According to PET-MAD-S 1.6 (machine-learned potential), In<sub>4</sub>NP<sub>2</sub>As(010) surface (space group Cm) (4.0 Å thin film) has a surface energy per unit area of 0.51 J m-2.

At the HSE06 level, AlGa<sub>4</sub>AsSb<sub>4</sub>(010) surface (space group Cm) (6.4 Å thin film) shows a surface energy per unit area of 0.58 J m-2.

At the HSE12s level, AgPd<sub>6</sub>Fe<sub>2</sub>(001) surface (space group C2/m) (7.6 Å thin film) (remark: doubtful: it includes the strain energy of another functional's geometry) shows a surface energy per unit area of 1.53 J m-2.

According to r²SCAN, ZnHgMgS<sub>3</sub>(010) surface (space group Imm2) (6.0 Å thin film) has a surface energy per unit area of 0.51 J m-2.

According to r2SCAN+SOC, TiWSiC<sub>3</sub>(11-20) surface (space group P3m1) (4.7 Å thin film) (remark: doubtful: it includes the strain energy of another functional's geometry) has a surface energy per unit area of 1.99 J m-2.

According to LDA, PtSnO<sub>4</sub>(110) surface (space group I4<sub>1</sub>md) (11.6 Å thin film) (remark: doubtful: it includes the strain energy of another functional's geometry) has a surface energy per unit area of 1.90 J m-2.

At the r²SCAN level, CaSr<sub>4</sub>Ba<sub>7</sub>(10-10) surface (space group P-3m1) (17.5 Å thin film) shows a surface energy per unit area of 0.41 J m-2.

At the PBEsol level, AlCoVTi(110) surface (space group F-43m) (6.3 Å thin film) shows a surface energy per unit area of 2.37 J m-2.